crystal & space group & functional & total spin magnetization with SOC [μB per formula unit] \\
\hline
Cs4PtH6 & Im-3m & r2SCAN+rVV10 & 1.41 \\
V4Pb3O3F19 & Cc & r2SCAN+U & 1.00 \\
GaV4C2Sb & P-6m2 & r²SCAN & 1.00 \\
Ba8BiP4 & C2/m & r2SCAN+rVV10 & 0.95 \\
Y8Sn5Sb & I-4 & r²SCAN & 0.90 \\
Fe2La2LiPo2O12 & P3 & r2SCAN+U & 8.99 \\
Ba6RhPt2Au & R3 & r²SCAN & 0.46 \\
ZrIrIn & P-62m & r²SCAN & 0.07 \\
CaLa2Ni8Pt & R-3m & r²SCAN & 2.11 \\
BiBa3 & P2_1/m & r2SCAN+rVV10 & 0.88 \\
Ba8IrO2 & C2/m & r2SCAN+rVV10 & 0.61 \\
Pu3NaK4O12 & C2/m & r2SCAN+U & 2.74 \\
Rb2AlTe3O12 & R-3m & r²SCAN & 1.00 \\
Fe3Yb2Si5 & P4/mnc & r²SCAN & 0.65 \\
Au2NiBa8 & C2/m & r²SCAN & 0.12 \\
Pb2Cu10O16Se4Cl7 & Cm & r2SCAN+rVV10 & 2.99 \\
AcBaK2F8 & I-4m2 & r²SCAN & 0.94 \\
Cu4Pt2Ni & P1 & r²SCAN & 0.51 \\
Ni8Te & I4/mmm & r²SCAN & 4.28 \\
Hf4NiIr & I422 & r²SCAN & 0.00 \\
InAu4Ti3 & P4/mmm & r²SCAN & 3.54 \\
Bi2PtY5 & Pnma & r2SCAN+rVV10 & 1.17 \\
La4GeSbN & Cmcm & r2SCAN+rVV10 & 1.18 \\
Bi3AgLa5 & P6_3/mcm & r2SCAN+rVV10 & 1.81 \\